Compound & Space group & Theory & Result \\
\hline
TiPt2Al5 & I4/mmm, no. 139 & HSE06 & calculated band gap 0.0 eV \\
VMo2Se2Te4 & P3m1, no. 156 & rVV10 & net moment 0.1 μB/atom \\